{"formula": "HfAgCuIn", "sg": "F-43m", "xc": "HSE", "remark": "doubtful: it includes the strain energy of another functional's geometry", "formation energy [eV per atom]": -0.10}
{"formula": "rubidium copper trifluoride", "sg": "I4/mcm", "xc": "SevenNet-l3i5 (machine-learned potential)", "lowest optical phonon at the zone centre (negative if imaginary) [cm⁻¹]": 77.74}
{"formula": "Na2LiTlCl6", "sg": "R3", "case": "neutral Na vacancy defect (Vac_Na) (site 1 of 2), 40-atom supercell", "xc": "LDA", "net spin moment of the cell [μB]": 1}
{"formula": "distrontium stannate", "sg": "Cmce", "case": "vanadium dopant on a Sr site, 8.33% V doping", "xc": "r²SCAN", "net spin moment of the cell [μB]": 3}
{"formula": "Zr2PtSi2Ge", "sg": "Pmn21", "case": "(100) surface, 6.0 Å film", "xc": "PET-OMat-S (machine-learned potential)", "surface energy [J/m²]": 1.36}
{"formula": "PtZn4Ag4", "sg": "Cm", "xc": "PET-OMat-S (machine-learned potential)", "bulk modulus [GPa]": 91}
{"formula": "CdZn2S2Se", "sg": "R3m", "case": "(11-20) facet, 7.9 Å thick layer", "xc": "LDA", "ionization energy [eV]": 6.11}
{"formula": "Hf2C", "sg": "R-3m", "case": "(10-11) surface, 11.1 Å film", "xc": "r²SCAN", "surface energy [J/m²]": 2.52}
{"formula": "AgAl", "sg": "P4/nmm", "xc": "r²SCAN", "density of states within about 0.2 eV of the Fermi level [states/eV per atom]": 0.337}
{"formula": "Hf2Ti6C5", "sg": "Cm", "case": "Ta dopant on a Hf site (Ta_Hf) (4-fold site), 1 out of 4", "xc": "optB88-vdW", "remark": "doubtful: it includes the strain energy of another functional's geometry", "substitution energy [eV]": 0.00}
{"formula": "Co3Si2", "sg": "P-3m1", "case": "(0001) surface, 9.3 Å film", "xc": "LDA", "calculated band gap [eV]": 0.00}
{"formula": "Mg3AgIn", "sg": "Pm-3m", "case": "neutral Ag vacancy defect (Vac_Ag), 30-atom supercell, referenced to the pure elements", "xc": "PET-OMAD-S (machine-learned potential)", "formation energy [eV]": 0.81}